Simulation summary

harmonic transition-state theory on r2SCAN+rVV10//rev-vdW-DF2 run on reaction HfCpNCl2* + H* → HfCpNCl* + HCl* on Hf/N-terminated HfN(100) (remark: the same calculation in rev-vdW-DF2 missed its lab check on barriers; freeing the products takes more than this barrier; only an estimate, as no saddle converged; a reactant or product has no intact minimum) finished: log10 of the forward reaction rate per site in s⁻¹ at unit coverages and 200 °C = -13.0, log10 of the forward reaction rate per site in s⁻¹ at unit coverages and 300 °C = -8.6, log10 of the forward reaction rate per site in s⁻¹ at unit coverages and 400 °C = -5.5
harmonic transition-state theory on rev-vdW-DF2 run on reaction RhF6* → RhF5* + F* on Si-terminated MnP-type RhSi(011) (axes b < a < c) precovered with 7.6 CH3 per nm², cell cross-section 1.58 nm^2 (remark: this method missed its lab check on clean surfaces' barriers; the layer rearranges into a higher form than its reference, and a lower one may exist; the search may have missed a lower arrangement of the layer; may be too fast, as any rise to the separated fragments isn't counted) finished: decadic logarithm of the forward rate coefficient in s⁻¹ at 200 °C = 9.4, decadic logarithm of the forward rate coefficient in s⁻¹ at 300 °C = 10.0, decadic logarithm of the forward rate coefficient in s⁻¹ at 400 °C = 10.3
harmonic transition-state theory on r2SCAN+rVV10//rev-vdW-DF2 run on reaction HF* → F* + H* on Al/Cu-terminated η2-CuAl(001) (axes b < c < a) (remark: the same calculation in rev-vdW-DF2 missed its lab check on barriers) finished: decadic logarithm of the forward rate coefficient in s⁻¹ at 200 °C = 13.0, decadic logarithm of the forward rate coefficient in s⁻¹ at 300 °C = 13.1, decadic logarithm of the forward rate coefficient in s⁻¹ at 400 °C = 13.1, log10 of the site-normalized backward rate constant in s⁻¹ at unit coverages, 300 °C = -2.0, log10 of the probability of reaction per surface impingement from the gas at 300 °C = 0.0
harmonic transition-state theory on rev-vdW-DF2 run on the reaction AlH3(N(CH3)3)* → AlH3* + N(CH3)3* on Al/Co-terminated CoAl(110) precovered with 6.6 CO per nm², 0.91 nm² cell (remark: this method missed its lab check on clean surfaces' barriers; no saddle, and the path may rise further; may be too fast, as any rise to the separated fragments isn't counted) finished: decadic logarithm of the forward rate coefficient in s⁻¹ at 200 °C = 0.7, decadic logarithm of the forward rate coefficient in s⁻¹ at 300 °C = 3.1, decadic logarithm of the forward rate coefficient in s⁻¹ at 400 °C = 4.7, log10(reaction probability per collision from the gas) at 300 °C, site blocking by the layer ignored = 0.0
harmonic transition-state theory on RPBE//rev-vdW-DF2 run on bond-breaking step that turns adsorbed SiH3Cl into adsorbed SiH2Cl plus hydrogen adatom on Si/Ti-terminated Ti5Si3(0001) (remark: the program warned about an electronic state; the saddle has no imaginary mode on a rigid slab; the barrier may be too low, as DFT didn't follow the whole path; it probably has a faster way to split) finished: decadic logarithm of the forward rate coefficient in s⁻¹ at 200 °C = 9.3, decadic logarithm of the forward rate coefficient in s⁻¹ at 300 °C = 10.0, decadic logarithm of the forward rate coefficient in s⁻¹ at 400 °C = 10.4, log10 of the site-normalized backward rate constant in s⁻¹ at unit coverages, 300 °C = 1.2
harmonic transition-state theory on r2SCAN+rVV10//rev-vdW-DF2 run on CH2CHCHO(a) → CH2CHCO(a) + H(a) on the Ni(111) facet (remark: the same calculation in rev-vdW-DF2 missed its lab check on barriers) finished: decadic logarithm of the forward rate coefficient in s⁻¹ at 200 °C = 9.1, decadic logarithm of the forward rate coefficient in s⁻¹ at 300 °C = 9.8, decadic logarithm of the forward rate coefficient in s⁻¹ at 400 °C = 10.3, log10 of the site-normalized backward rate constant in s⁻¹ at unit coverages, 300 °C = 9.2, log10 of the probability of reaction per surface impingement from the gas at 300 °C = 0.0
harmonic transition-state theory on optB88-vdW//rev-vdW-DF2 run on the reaction BH3* → BH2* + H* on Mo(110) precovered with 2.7 N(CH3)2 per nm², 1.12 nm² cell (remark: the same calculation in rev-vdW-DF2 missed its lab check on clean surfaces' barriers) finished: decadic logarithm of the forward rate coefficient in s⁻¹ at 200 °C = 10.7, decadic logarithm of the forward rate coefficient in s⁻¹ at 300 °C = 11.3, decadic logarithm of the forward rate coefficient in s⁻¹ at 400 °C = 11.6, log10 of the site-normalized backward rate constant in s⁻¹ at unit coverages, 300 °C = 8.0
harmonic transition-state theory on rev-vdW-DF2 run on SiHCl3* dissociation to SiCl3* + H* over Si-precovered, Si-terminated NiSi2(111) (15.6 adatoms/nm²), cell cross-section 1.15 nm^2 (remark: this method missed its lab check on clean surfaces' barriers; may be too fast, as any rise to the separated fragments isn't counted) finished: decadic logarithm of the forward rate coefficient in s⁻¹ at 200 °C = 5.5, decadic logarithm of the forward rate coefficient in s⁻¹ at 300 °C = 6.7, decadic logarithm of the forward rate coefficient in s⁻¹ at 400 °C = 7.5, log10 of the probability of reaction per surface impingement from the gas at 300 °C = -6.6
harmonic transition-state theory on r2SCAN+rVV10//rev-vdW-DF2 run on SiH3Cl* → SiH3* + Cl* on O-precovered, Si-terminated tetragonal WSi2(112) (12.9 O/nm²), cell cross-section 1.24 nm^2 (remark: the same calculation in rev-vdW-DF2 missed its lab check on clean surfaces' barriers; the surface itself rearranges; it may split as it lands; may include a further rebuilding of the surface) finished: decadic logarithm of the forward rate coefficient in s⁻¹ at 200 °C = -4.9, decadic logarithm of the forward rate coefficient in s⁻¹ at 300 °C = -2.0, decadic logarithm of the forward rate coefficient in s⁻¹ at 400 °C = 0.1
harmonic transition-state theory on optB88-vdW//rev-vdW-DF2 run on the reaction Al(C2H5)F* → AlF* + C2H5* on Al-terminated Ni2Al3(10-11) (remark: the same calculation in rev-vdW-DF2 missed its lab check on barriers; the barrier may be too low, as DFT didn't follow the whole path) finished: decadic logarithm of the forward rate coefficient in s⁻¹ at 200 °C = 8.2, decadic logarithm of the forward rate coefficient in s⁻¹ at 300 °C = 8.9, decadic logarithm of the forward rate coefficient in s⁻¹ at 400 °C = 9.5, log10 of the site-normalized backward rate constant in s⁻¹ at unit coverages, 300 °C = 5.5
harmonic transition-state theory on rev-vdW-DF2 run on dissociation of adsorbed SiH4 to adsorbed SiH3 and H on Ir(111) with 1.9 preadsorbed acetylacetonate ligands per nm², 1.61 nm² cell, acac: acetylacetonate (remark: this method missed its lab check on clean surfaces' barriers; an adsorbed state may be short-lived; it may split as it lands; the path may rise further; only an estimate, as no saddle converged) finished: decadic logarithm of the forward rate coefficient in s⁻¹ at 200 °C = 9.2, decadic logarithm of the forward rate coefficient in s⁻¹ at 300 °C = 9.6, decadic logarithm of the forward rate coefficient in s⁻¹ at 400 °C = 9.9
harmonic transition-state theory on r2SCAN+rVV10//rev-vdW-DF2 run on reaction AlH(CH3)2* → Al(CH3)2* + H* on Al-terminated γ-TiAl(110) precovered with 17.5 F per nm², cell cross-section 1.37 nm^2 (remark: the same calculation in rev-vdW-DF2 missed its lab check on clean surfaces' barriers; the surface itself rearranges; an adsorbed state may be short-lived; it may split as it lands; the layer has a lower arrangement that the search missed; the barrier may be too high, as the path starts above the reactants' lowest state; the layer rearranges into a higher form than its reference, and a lower one may exist; the search may have missed a lower arrangement of the layer; may include a further rebuilding of the surface; the slab's lower magnetic state isn't used) finished: decadic logarithm of the forward rate coefficient in s⁻¹ at 200 °C = 0.3, decadic logarithm of the forward rate coefficient in s⁻¹ at 300 °C = 2.5, decadic logarithm of the forward rate coefficient in s⁻¹ at 400 °C = 4.1
harmonic transition-state theory on rev-vdW-DF2 run on adsorbed MoO(OH)Br2 splitting into adsorbed MoOBr2 and OH on tetragonal MoSi2(110) with Mo/Si termination (remark: this method missed its lab check on barriers) finished: decadic logarithm of the forward rate coefficient in s⁻¹ at 200 °C = 4.8, decadic logarithm of the forward rate coefficient in s⁻¹ at 300 °C = 6.0, decadic logarithm of the forward rate coefficient in s⁻¹ at 400 °C = 6.9, log10 of the site-normalized backward rate constant in s⁻¹ at unit coverages, 300 °C = 7.4
harmonic transition-state theory on RPBE//rev-vdW-DF2 run on PFO(a) → PF(a) + O(a) on the Co(0001) facet finished: decadic logarithm of the forward rate coefficient in s⁻¹ at 200 °C = 3.1, decadic logarithm of the forward rate coefficient in s⁻¹ at 300 °C = 4.8, decadic logarithm of the forward rate coefficient in s⁻¹ at 400 °C = 6.0, log10 of the site-normalized backward rate constant in s⁻¹ at unit coverages, 300 °C = 4.5
harmonic transition-state theory on RPBE//rev-vdW-DF2 run on fragmentation of Si(CH3)3(OC(CH3)(CHC(CH3)(O))) adsorbed on Cu(111) into the surface species Si(CH3)3 and 2,4-pentanedionate, acac: acetylacetonate (remark: the reactant is unbound in this method, so this means little) finished: decadic logarithm of the forward rate coefficient in s⁻¹ at 200 °C = -9.9, decadic logarithm of the forward rate coefficient in s⁻¹ at 300 °C = -6.0, decadic logarithm of the forward rate coefficient in s⁻¹ at 400 °C = -3.2
harmonic transition-state theory on rev-vdW-DF2 run on MoO2Br2* → MoOBr2* + O* on H-precovered, Si-terminated Mo3Si(110) (14.8 H/nm²), cell cross-section 1.35 nm^2 (remark: this method missed its lab check on clean surfaces' barriers; the layer rearranges into a higher form than its reference, and a lower one may exist; the barrier may be too high, as the path starts above the reactants' lowest state; may be too fast, as any rise to the separated fragments isn't counted) finished: decadic logarithm of the forward rate coefficient in s⁻¹ at 200 °C = -0.8, decadic logarithm of the forward rate coefficient in s⁻¹ at 300 °C = 1.7, decadic logarithm of the forward rate coefficient in s⁻¹ at 400 °C = 3.4
harmonic transition-state theory on rev-vdW-DF2 run on surface reaction AlHI* → AlH* + I* on aluminum-terminated D023-ZrAl3(110) (remark: this method missed its lab check on barriers) finished: decadic logarithm of the forward rate coefficient in s⁻¹ at 200 °C = 12.4, decadic logarithm of the forward rate coefficient in s⁻¹ at 300 °C = 12.5, decadic logarithm of the forward rate coefficient in s⁻¹ at 400 °C = 12.6, log10 of the site-normalized backward rate constant in s⁻¹ at unit coverages, 300 °C = 10.7
harmonic transition-state theory on rev-vdW-DF2 run on the reaction Rh(acac)(CO)* → Rh(CO)* + acac* on Rh(100), acac: acetylacetonate (remark: this method missed its lab check on barriers) finished: decadic logarithm of the forward rate coefficient in s⁻¹ at 200 °C = 4.2, decadic logarithm of the forward rate coefficient in s⁻¹ at 300 °C = 5.7, decadic logarithm of the forward rate coefficient in s⁻¹ at 400 °C = 6.7, log10 of the site-normalized backward rate constant in s⁻¹ at unit coverages, 300 °C = 8.6
harmonic transition-state theory on r2SCAN+rVV10//rev-vdW-DF2 run on surface reaction CH2CH(CH2)O(ads) + O(ads) → CH2CH(CH)O(ads) + OH(ads) on Pt(111) (remark: the same calculation in rev-vdW-DF2 missed its lab check on barriers) finished: log10 of the forward reaction rate per site in s⁻¹ at unit coverages and 200 °C = -1.3, log10 of the forward reaction rate per site in s⁻¹ at unit coverages and 300 °C = 1.2, log10 of the forward reaction rate per site in s⁻¹ at unit coverages and 400 °C = 2.9, log10 of the site-normalized backward rate constant in s⁻¹ at unit coverages, 300 °C = 6.1
harmonic transition-state theory on RPBE//rev-vdW-DF2 run on the reaction SiBr2I* → SiBrI* + Br* on Si-terminated ZrSi2(021) (axes c < a < b) (remark: the saddle is mainly another motion than the bond's breaking) finished: decadic logarithm of the forward rate coefficient in s⁻¹ at 200 °C = 9.4, decadic logarithm of the forward rate coefficient in s⁻¹ at 300 °C = 9.8, decadic logarithm of the forward rate coefficient in s⁻¹ at 400 °C = 10.2, log10 of the site-normalized backward rate constant in s⁻¹ at unit coverages, 300 °C = 1.8
harmonic transition-state theory on RPBE//rev-vdW-DF2 run on reaction C2H2* → 2 CH* on Si/Ti-terminated C54-TiSi2(131) (axes a < b < c) finished: decadic logarithm of the forward rate coefficient in s⁻¹ at 200 °C = 0.9, decadic logarithm of the forward rate coefficient in s⁻¹ at 300 °C = 3.1, decadic logarithm of the forward rate coefficient in s⁻¹ at 400 °C = 4.6, log10 of the site-normalized backward rate constant in s⁻¹ at unit coverages, 300 °C = 3.4, log10 of the probability of reaction per surface impingement from the gas at 300 °C = 0.0
harmonic transition-state theory on r2SCAN+rVV10//rev-vdW-DF2 run on dissociation of adsorbed CH3CH(CH3)OH into CH3C(CH3)OH* and H* on Ru(0001) bearing 1.3 1,5-cyclooctadiene per nm², 1.59 nm² cell, cod: 1,5-cyclooctadiene (remark: the same calculation in rev-vdW-DF2 missed its lab check on clean surfaces' barriers; may be too fast, as any rise to the separated fragments isn't counted) finished: decadic logarithm of the forward rate coefficient in s⁻¹ at 200 °C = 5.2, decadic logarithm of the forward rate coefficient in s⁻¹ at 300 °C = 6.5, decadic logarithm of the forward rate coefficient in s⁻¹ at 400 °C = 7.4
harmonic transition-state theory on rev-vdW-DF2 run on the reaction CH3N* → CH3* + N* on Sc/Si-terminated ScSi(010) (axes c < a < b) (remark: this method missed its lab check on barriers) finished: decadic logarithm of the forward rate coefficient in s⁻¹ at 200 °C = -1.3, decadic logarithm of the forward rate coefficient in s⁻¹ at 300 °C = 1.4, decadic logarithm of the forward rate coefficient in s⁻¹ at 400 °C = 3.2, log10 of the site-normalized backward rate constant in s⁻¹ at unit coverages, 300 °C = -4.1
harmonic transition-state theory on RPBE//rev-vdW-DF2 run on reaction NH3* + F* → NH2* + HF* on Al/Cu-terminated θ-CuAl2(101) (remark: a lower minimum lies just before the saddle) finished: log10 of the forward reaction rate per site in s⁻¹ at unit coverages and 200 °C = -1.3, log10 of the forward reaction rate per site in s⁻¹ at unit coverages and 300 °C = 1.1, log10 of the forward reaction rate per site in s⁻¹ at unit coverages and 400 °C = 2.8